First-principles data

- CdTe, +0.5% uniaxial deformation along [111]: MACE-MPA-0+D3(BJ) (machine-learned potential) energy relative to the unstrained cell 0.129 meV/atom, uniaxial stress, positive in tension 0.227 GPa
- ordered InTe₀.₅Se₀.₅, sheet, biaxial in-plane strain ε = -3%: SevenNet-0 (machine-learned potential) energy relative to the unstrained cell 12.22 meV/atom, mean in-plane stress, positive in tension -1.686 N/m
- Cu₂GaO₄Sc (P3̄m1, #164): PBEsol shear modulus (Hill average) 51.53 GPa, Young's modulus (Hill average) 139.4 GPa, elastic constant C11 220.8 GPa, elastic constant C12 82.43 GPa, elastic constant C13 111.9 GPa
- CHfNZr (P4/mmm, #123): PBEsol lowest optical phonon at the zone centre (negative if imaginary) 187.0 cm⁻¹
- CdHg₂S₃ (Cm, #8): PBEsol+D3(BJ) computed band gap 0.2 eV
- TaPtGe (P4/nmm): MACE-MPA-0 (machine-learned potential) (remark: without LO-TO splitting) top optical phonon 215 cm⁻¹
- PdPtSSe₃ (P2₁, #4), -3% uniaxial deformation along [010]: rev-vdW-DF2 lattice constant a 5.816 Å, lattice constant b 5.507 Å, lattice constant c 8.137 Å, density 7.273 g/cm³, mean distance to the nearest neighbour 2.373 Å, shortest distance from Pd to its first shell of neighbours 2.442 Å
- CoFeO₂ (P2/m, #10), -2.25% biaxial strain parallel to (100), zero out-of-plane strain: PBEsol net moment 0.0 μB per atom
- cubic O₃W: GW (G₀W₀@PBEsol) computed smallest direct gap 2.190 eV [measured: O3W (P21/c): smallest direct gap 3.5 eV (direct optical gap, photoelectrochemical)]
- GeSi₃Ti₂Zr₂ (Pm, #6), [100], [001] shear strain component = +0.75%: optB88-vdW density of states within about 0.2 eV of the Fermi level 0.282 states/eV per atom
- HfNbSi₆Ta (P2, #3): PBEsol energy of formation -0.6 eV per atom
- Al₃AsPSb (Cm, #8): PBEsol transverse speed of sound in a polycrystal 3.222 km/s, elastic Debye temperature 370.8 K
- rutile (O₂Ti), -0.5% equibiaxial strain in (001): LDA energy relative to the unstrained cell 0.611 meV/atom, mean in-plane stress, positive in tension -2.057 GPa
- AuIn₃ (I4/mmm, #139): MACE-MPA-0 (machine-learned potential) volume 24 Å³ per atom
- ordered Zr₀.₅Ti₄.₅Ge₃ (Amm2, #38), -1.6% equibiaxial strain in (010): PBEsol density of states within about 0.4 eV of the Fermi level 0.687 states/eV per atom, energy relative to the unstrained cell 8.407 meV/atom, mean in-plane stress, positive in tension -4.657 GPa
- ordered Si₂.₅Ge₀.₅N₄ (Cc, #9), +1% equibiaxial strain in (001): CHGNet 0.3.0 (machine-learned potential) volume 11 Å³ per atom
- CsCl-type InPd, +2% equibiaxial strain in (001): PET-MAD-S 1.6 (machine-learned potential) energy relative to the unstrained cell 1.908 meV/atom, mean in-plane stress, positive in tension 1.010 GPa
- GaIn₂N₃ (I4̄m2, #119): PBE+D3(BJ) elastic constant C44 88.56 GPa, Poisson's ratio (Hill average) 0.309, Vickers hardness (empirical estimate) 9.297 GPa, longitudinal speed of sound in a polycrystal 5.835 km/s, transverse speed of sound in a polycrystal 3.065 km/s, elastic Debye temperature 419.3 K
- HgPb₂Sn (Cm, #8): r2SCAN volume 29 Å³ per atom
- Ga2SbBi (R3m): PBEsol lowest optical phonon at the zone centre (negative if imaginary) 34.16 cm⁻¹
- MgGeN2 (P3m1): PET-OMat-S (machine-learned potential) lowest optical phonon at the zone centre (negative if imaginary) 143.7 cm⁻¹
- AsClGa₂ (Pmn2₁, #31), +2% equibiaxial strain in (001): HSE06@PBE computed band gap 1.3 eV
- Ba2LaTaO6 (Pmm2): PBEsol lowest optical phonon at the zone centre (negative if imaginary) 32.48 cm⁻¹, mean electronic relative permittivity 4.215, long-wavelength refractive index (mean over directions) 2.053
- BiGeSbSe₄ (I4̄m2, #119): PET-OMAD-S (machine-learned potential) volume 26 Å³ per atom
- Co₃GeS₂Sn (R3̄m, #166), ferromagnetically ordered: LDA (remark: doubtful: the smearing may have much effect on the result) largest spin moment on one atom 0.000 μB
- HfN₃W₂ (P3̄m1, #164), in the unit cell of HfNb₂N₃: r2SCAN density of states within about 0.2 eV of the Fermi level 0.435 states/eV per atom
- ordered Mg₀.₂Zn₀.₈O (R3̄m, #166), [0001], [112̄0] shear strain component = +1.12%: rigid-ion Morse (force field) energy relative to the unstrained cell 0.380 meV/atom, shear stress 1.188 GPa
- Ge₂NiO₈Rb₆ (P1̄, #2): r2SCAN largest spin moment on one atom 0.000 μB
- AuInO₂ (R3̄m, #166), -1% uniaxial deformation along [112̄0]: r2SCAN volume 15 Å³ per atom
- HfPtS₄ (P2/m, #10), +1.5% biaxial strain parallel to (100), zero out-of-plane strain: HSE06@PBE computed band gap 1.4 eV
- Ge3Si3N8 (R-3m): rSCAN computed band gap 2.3 eV
- Al₃Ga₃NP₅ (Cm, #8): GFN1-xTB (tight binding) lowest optical phonon at the zone centre (negative if imaginary) 74.41 cm⁻¹